DFT results

* B1 lithium chloride, +2% [111] uniaxial strain, lateral dimensions fixed: PBE frequency of the lowest Γ-point optical mode (negative values denote imaginary frequencies) 161.8 cm⁻¹
* hexagonal tantalum diboride, (0001) biaxial strain, ε = +1.5%: LAK frequency of the lowest Γ-point optical mode (negative values denote imaginary frequencies) 383.0 cm⁻¹
* orthorhombic PtCu2Al (Cmmm, no. 65): SevenNet-l3i5 (machine-learned potential) frequency of the lowest Γ-point optical mode (negative values denote imaginary frequencies) 84.84 cm⁻¹
* AlB2-type VB2 (P6/mmm), +1.6% uniaxial strain along [1-100]: PET-OMat-S (machine-learned potential) frequency of the lowest Γ-point optical mode (negative values denote imaginary frequencies) 438.9 cm⁻¹
* tetragonal InGa2As3 (I-4m2, no. 119): PBEsol frequency of the lowest Γ-point optical mode (negative values denote imaginary frequencies) 53.72 cm⁻¹
* cubic In2NiAg (F-43m, no. 216): r2SCAN frequency of the lowest Γ-point optical mode (negative values denote imaginary frequencies) 56.08 cm⁻¹
* zinc-blende silicon carbide, (001) biaxial strain, ε = +2%: PET-OMat-S (machine-learned potential) frequency of the lowest Γ-point optical mode (negative values denote imaginary frequencies) 748.5 cm⁻¹
* hexagonal TiSiC2 (P6_3mc, no. 186): PET-OMat-S (machine-learned potential) frequency of the lowest Γ-point optical mode (negative values denote imaginary frequencies) 101.4 cm⁻¹
* rhombohedral ordered Mg0.5Cd0.5S (R3m, no. 160), (0001) in-plane biaxial strain of +2%, no out-of-plane cell relaxation: RPBE frequency of the lowest Γ-point optical mode (negative values denote imaginary frequencies) 68.02 cm⁻¹
* monoclinic HgZn2O3 (Cm, no. 8): SevenNet-l3i5 (machine-learned potential) frequency of the lowest Γ-point optical mode (negative values denote imaginary frequencies) 15.25 cm⁻¹
* Eu2ZnAl3 (R-3m): MACE-MPA-0 (machine-learned potential) frequency of the lowest Γ-point optical mode (negative values denote imaginary frequencies) 99.31 cm⁻¹
* tetragonal Ag8O3S (P-42m, no. 111): MACE-MPA-0 (machine-learned potential) (remark: doubtful: it relaxed to a cell whose proportions differ from the given one's by over 8%) frequency of the lowest Γ-point optical mode (negative values denote imaginary frequencies) 21.37 cm⁻¹
* SnSrHf2O6 (P4/mmm): SevenNet-0 (machine-learned potential) frequency of the lowest Γ-point optical mode (negative values denote imaginary frequencies) -165.8 cm⁻¹
* tetragonal ordered Zr0.75Hf0.25O2 (P-4m2, no. 115), (001) biaxial strain, ε = +0.75%: PBEsol frequency of the lowest Γ-point optical mode (negative values denote imaginary frequencies) 33.99 cm⁻¹
* tetragonal V2CoAu (P4/mmm, no. 123): MACE-MPA-0 (machine-learned potential) frequency of the lowest Γ-point optical mode (negative values denote imaginary frequencies) 98.28 cm⁻¹
* hexagonal close-packed aluminum, +1.5% [1-100]/[11-20] shear strain: LDA frequency of the lowest Γ-point optical mode (negative values denote imaginary frequencies) 144.9 cm⁻¹